Calculated properties

The neutral point defect V_Mo in W3MoSe8 in P-6m2 (Mo-rich limit) was studied in r2SCAN+rVV10, where its formation energy equals 6.05 eV. The neutral point defect V_Se in AgZn2GaSe4 in I-42m (Se-rich limit) was studied in r2SCAN meta-GGA, where its formation energy equals 2.80 eV. Within r2SCAN meta-GGA, the neutral point defect V_Er in ErMn12 in I-4m2 (Er-rich limit) is found to have a formation energy of 4.06 eV. Within r2SCAN meta-GGA, the neutral point defect v_Se in V5Se4 in C2/m (Se-rich chemical potentials, position 4i, (x, y, z) = (0.26, 0, 0.19)) is found to have a formation energy of 3.98 eV. Within r2SCAN meta-GGA, the neutral point defect V_Cu in MgCu2 in P63/mmc (under Cu-rich growth conditions, 2a site at x = 0, y = 0, z = 0) is found to have a formation energy of 0.98 eV. Within r2SCAN meta-GGA, the neutral point defect V_Zr in Hf7ZrO16 in P1 (Zr-rich limit) is found to have a formation energy of 15.80 eV. Within r2SCAN meta-GGA, the neutral point defect V_Te in sodalite-type Ca4Al6O12Te (Te-rich limit) is found to have a formation energy of 4.46 eV. The neutral point defect V_Tm in thulium oxysulfide in P-3m1 (Tm-rich limit) was studied in r2SCAN meta-GGA, where its formation energy equals 12.36 eV. The neutral point defect V_O in Ba3SrBiO6 in R-3 (18f position, fractional coordinates 0.02, 0.19, 0.38, oxygen-rich environment) was studied in r2SCAN meta-GGA, where its formation energy equals 2.71 eV. Within r2SCAN meta-GGA, the neutral point defect V_Si in MgIr3Si7 in R-3c (36f position, fractional coordinates 0.01, 0.2, 0.14, silicon-rich environment) is found to have a formation energy of 1.96 eV. A neutral Cd vacancy in CdInPS in R3m (Cd-rich) was studied in r2SCAN+rVV10, where its formation energy equals 3.47 eV. Within r2SCAN meta-GGA, the neutral point defect V_Zn in Ta2Ru3Zn in P4/mmm (Zn-rich limit) is found to have a formation energy of 1.95 eV. Within r2SCAN+rVV10, a neutral Cd vacancy in MgCd7Te8 in F-43m (site 4b at 0.5 0.5 0.5, Cd-rich) is found to have a formation energy of 2.86 eV. Within r2SCAN+rVV10, the neutral point defect V_C in Pb4(CO3)Cl6·H2O in P21/m (C-rich limit) is found to have a formation energy of 5.96 eV. Within r2SCAN meta-GGA, the neutral point defect V_Ge in alpha-ThSi2-type lanthanum digermanide (Ge-rich limit) is found to have a formation energy of 0.16 eV. Within r2SCAN+rVV10, the neutral point defect V_O in C14H20N2NaO2P in Cc (under O-rich growth conditions, 4a site at x = 0.49, y = 0.06, z = 0.48) is found to have a formation energy of 2.59 eV. The neutral point defect V_Fe in FeCo7 in Fm-3m (Fe-rich limit) was studied in r2SCAN meta-GGA, where its formation energy equals 2.07 eV. A neutral N vacancy in Ta4Ni2N in Fd-3m (N-rich) was studied in r2SCAN meta-GGA, where its formation energy equals 4.36 eV. Within r2SCAN meta-GGA, the neutral point defect V_Si in gadolinium orthosilicate in P21/c (Si-rich limit) is found to have a formation energy of 11.95 eV. A neutral Y vacancy in YPtP in P-6m2 (Y-rich) was studied in r2SCAN meta-GGA, where its formation energy equals 4.68 eV. The neutral point defect V_O in grossite (monocalcium dialuminate) (8f position, fractional coordinates 0.12, 0.25, 0.65, oxygen-rich environment) was studied in r2SCAN meta-GGA, where its formation energy equals 6.46 eV. The neutral point defect V_Hf in hafnium metal in P6/mmm (2d (1/3, 2/3, z) with z = 0.5, Hf-rich chemical potentials) was studied in r2SCAN meta-GGA, where its formation energy equals 1.55 eV. Measurements on Hf (α (hcp), P63/mmc) find a vacancy formation energy of 2.45 eV. The neutral point defect V_Mg in corundum-type Mg4Ta2O9 (4d (1/3, 2/3, z) with z = 0.31, Mg-rich chemical potentials) was studied in r2SCAN meta-GGA, where its formation energy equals 9.16 eV. Within r2SCAN meta-GGA, a neutral In vacancy in In4Sn3O12 in P1 (site 1a at 0.09 0.55 0.25, In-rich) is found to have a formation energy of 7.88 eV.